First-principles data

compound	symmetry	system	functional	remark	result
Ni3PtSi2	P-6m2, no. 187	at p = 4.5 GPa	SCAN	-	density of states within about 0.2 eV of the Fermi energy 0.511 states/eV per atom
TaNb6Au	Amm2	-	MS-PBEl	-	density of states within about 0.2 eV of the Fermi energy 0.806 states/eV per atom
Zr4N3	Cmmm, no. 65	(001) in-plane biaxial strain of +1.2%	OFR2	-	density of states within about 0.2 eV of the Fermi energy 0.427 states/eV per atom
Al4Ag3La2Ge	P-4m2, no. 115	-	LDA	-	density of states within about 0.2 eV of the Fermi energy 0.425 states/eV per atom
SnCuU	P6_3/mmc, no. 194	-	PBEsol+SOC	-	density of states within about 0.2 eV of the Fermi energy 1.587 states/eV per atom; largest local spin magnetic moment μ_spin 2.097 μB; largest single-atom μ_orb (magnitude) 1.103 μB
Mg2Fe3Ge	R-3m	-	AM05+SOC	-	density of states within about 0.2 eV of the Fermi energy 0.908 states/eV per atom; largest local spin magnetic moment μ_spin 1.977 μB; largest single-atom μ_orb (magnitude) 0.058 μB
PtV	Pm-3m, no. 221	-	r2SCAN+rVV10	-	density of states within about 0.2 eV of the Fermi energy 1.252 states/eV per atom; Fermi velocity averaged over the Fermi surface 3.167 10⁵ m/s; spin polarization near the Fermi level 47.62 %; largest local spin magnetic moment μ_spin 2.111 μB
PbCu2As2	I-42d, no. 122	-	OFR2	-	density of states within about 0.2 eV of the Fermi energy 0.372 states/eV per atom
η-Sn4Au	Ccce, no. 68	uniaxial ε_[010] = +3%, ε_⊥ = 0	WC	-	density of states within about 0.2 eV of the Fermi energy 0.466 states/eV per atom
AlTi2N MAX phase	-	-	BEEF-vdW	-	density of states within about 0.2 eV of the Fermi energy 0.481 states/eV per atom
AlAu3Sr2Ge4	P-4m2, no. 115	uniaxial [001] strain of +0.8%	WC	-	density of states within about 0.2 eV of the Fermi energy 0.312 states/eV per atom
VSrF6	Fm-3m, no. 225	in the SrMoF6 lattice	LDA	-	density of states within about 0.2 eV of the Fermi energy 1.001 states/eV per atom; spin polarization near the Fermi level 100 %; largest local spin magnetic moment μ_spin 0.764 μB
1T-NbSe2	-	uniaxial [11-20] strain of -2.4%	r2SCAN+D3(BJ)	-	density of states within about 0.2 eV of the Fermi energy 0.548 states/eV per atom; Fermi velocity averaged over the Fermi surface 4.894 10⁵ m/s; energy difference ΔE with respect to the unstrained lattice 4.843 meV atom⁻¹; axial stress under uniaxial loading (tensile positive) -3.114 GPa
MnPdO2	R-3m, no. 166	-	PBEsol	-	density of states within about 0.2 eV of the Fermi energy 0.525 states/eV per atom; Fermi velocity averaged over the Fermi surface 2.576 10⁵ m/s; spin polarization near the Fermi level -42.12 %; largest local spin magnetic moment μ_spin 2.134 μB
Sn2WSe6	P-6m2, no. 187	-	r2SCAN+rVV10	-	density of states within about 0.2 eV of the Fermi energy 0.179 states/eV per atom
Ir3Nb3Ge2Si	P-62m, no. 189	-	LAK	doubtful: the average over energy may be far from the value at the Fermi level itself, and can even change the other way	density of states within about 0.2 eV of the Fermi energy 0.812 states/eV per atom
Sn4FeSc2Ge2	I4/mmm, no. 139	-	PBEsol+SOC	doubtful	density of states within about 0.2 eV of the Fermi energy 0.243 states/eV per atom
HfZrB2	P4/mmm	-	vdW-DF-C09	-	density of states within about 0.2 eV of the Fermi energy 0.564 states/eV per atom; Fermi velocity averaged over the Fermi surface 6.587 10⁵ m/s
Sn2LiLu	P4/nmm, no. 129	in the LuZnSn2 lattice	optB88-vdW	-	density of states within about 0.2 eV of the Fermi energy 0.523 states/eV per atom
AlGaPd2Cd4	P-6m2, no. 187	in the Mg4Pd2GaAl lattice	mBEEF	-	density of states within about 0.2 eV of the Fermi energy 0.213 states/eV per atom
Zn2SnTe3	P-3m1	-	HSE06	-	density of states within about 0.2 eV of the Fermi energy 0.129 states/eV per atom; isotropic shear modulus μ (Hill approximation) 26.88 GPa; Hill-averaged Young's modulus 69.19 GPa; c11 88.92 GPa; c12 38.14 GPa; c13 35.95 GPa
FeV2TeS5	Cm	on the lattice of FeNb2TeS5	r2SCAN+rVV10	doubtful	density of states within about 0.2 eV of the Fermi energy 0.303 states/eV per atom; spin polarization near the Fermi level -72.38 %; largest local spin magnetic moment μ_spin 2.746 μB
UNi5Al2	I4/mmm	-	PBEsol	-	density of states within about 0.2 eV of the Fermi energy 1.099 states/eV per atom; spin polarization near the Fermi level 75.07 %; largest local spin magnetic moment μ_spin 0.990 μB
TiSiP	P4/nmm	+0.5% uniaxial strain along [110]	r2SCAN	-	density of states within about 0.2 eV of the Fermi energy 0.332 states/eV per atom; energy difference ΔE with respect to the unstrained lattice 0.359 meV atom⁻¹; axial stress under uniaxial loading (tensile positive) 1.609 GPa